First-principles data

With DFT-r2SCAN, we obtain for Y10HfN12 [I4/mmm] a mass density of 6.10 g cm⁻³, a ΔE vs. competing phases of 41 meV/atom, a crystal binding energy relative to isolated atoms of 6.42 eV atom⁻¹ and a density of states at the Fermi energy of 0.10 per eV per atom.
With DFT-r2SCAN, we obtain for HgCeK2F8 [P4/n, No. 85] a mass density of 4.89 g cm⁻³, a ΔE vs. competing phases of 23 meV/atom and a crystal binding energy relative to isolated atoms of 4.21 eV atom⁻¹.
Calculations on BaBe$_2$As$_2$ [I4/mmm] with r2SCAN+rVV10 yield a mass density of 5.18 g cm⁻³, a ΔE vs. competing phases of -82 meV/atom and a crystal binding energy relative to isolated atoms of 4.02 eV atom⁻¹.
With DFT-r2SCAN, we obtain for Re3C2 [P63/mmc] a mass density of 17.76 g cm⁻³, a ΔE vs. competing phases of 78 meV/atom, a crystal binding energy relative to isolated atoms of 7.57 eV atom⁻¹ and a density of states at the Fermi energy of 0.26 per eV per atom.
With DFT-r2SCAN, we obtain for stannite Cu$_2$HgGeS$_4$ [I-42m] a mass density of 5.52 g cm⁻³, a ΔE vs. competing phases of -1 meV/atom and a crystal binding energy relative to isolated atoms of 3.37 eV atom⁻¹. Measurements on it find a density of 5.5339 g/cm³ (tetragonal, low-temperature modification, X-ray density).
Calculations on Y$_2$FeGaO$_6$ [P31m] with DFT-r2SCAN yield a mass density of 5.36 g cm⁻³, a ΔE vs. competing phases of 29 meV/atom and a crystal binding energy relative to isolated atoms of 6.17 eV atom⁻¹.
With r2SCAN+rVV10, we obtain for GeSi$_4$H$_2$I [C2/m] a mass density of 3.03 g cm⁻³, a ΔE vs. competing phases of 46 meV/atom and a crystal binding energy relative to isolated atoms of 3.71 eV atom⁻¹.
With r2SCAN+rVV10, we obtain for Pb13Bi10Te15 [Cm] a mass density of 8.50 g cm⁻³, a ΔE vs. competing phases of 23 meV/atom, a crystal binding energy relative to isolated atoms of 3.06 eV atom⁻¹ and a density of states at the Fermi energy of 0.07 per eV per atom.
With DFT-r2SCAN, we obtain for AgAu2 [P-3m1] a mass density of 15.93 g cm⁻³, a ΔE vs. competing phases of 20 meV/atom, a crystal binding energy relative to isolated atoms of 3.26 eV atom⁻¹ and a density of states at the Fermi energy of 0.26 per eV per atom.
With DFT-r2SCAN, we obtain for ThSiSe [I4/mmm] a mass density of 7.92 g cm⁻³, a ΔE vs. competing phases of -19 meV/atom, a crystal binding energy relative to isolated atoms of 5.73 eV atom⁻¹ and a density of states at the Fermi energy of 0.13 per eV per atom. In experiments on ThSiSe (tetragonal, P4/nmm), the density is 7.96 g/cm³ (directly measured density).
With DFT-r2SCAN, we obtain for GaB26As27 [C2] a mass density of 5.22 g cm⁻³ and a crystal binding energy relative to isolated atoms of 4.56 eV atom⁻¹.
Calculations on Ca$_7$SnGe$_8$F$_{48}$ [R3] with DFT-r2SCAN yield a mass density of 3.42 g cm⁻³, a ΔE vs. competing phases of 5 meV/atom and a crystal binding energy relative to isolated atoms of 4.63 eV atom⁻¹.
Calculations on boron nitride [P6$_3$mc] with r2SCAN+rVV10 yield a mass density of 3.51 g cm⁻³, a ΔE vs. competing phases of 30 meV/atom and a crystal binding energy relative to isolated atoms of 6.93 eV atom⁻¹. When BN (phase not stated) is measured, the density is 2.2 g/cm³ (vapour-deposited, anisotropic) and the cohesive energy is 1299 kJ/mol (heats of formation).
With r2SCAN+U, we obtain for Na2Mn2Si2O7 [P21/c] a mass density of 3.23 g cm⁻³ and a ΔE vs. competing phases of 3 meV/atom.
With r2SCAN+rVV10, we obtain for BaAg2GeS4 [I222] a mass density of 4.93 g cm⁻³, a ΔE vs. competing phases of -33 meV/atom and a crystal binding energy relative to isolated atoms of 4.05 eV atom⁻¹. In experiments on BaAg2GeS4 (tetragonal, I-42m), the density is 4.898 g/cm³ (calculated from X-ray cell).
Calculations on Cu$_4$Be [I4/m] with DFT-r2SCAN yield a mass density of 8.15 g cm⁻³, a ΔE vs. competing phases of 26 meV/atom and a density of states at the Fermi energy of 0.29 per eV per atom.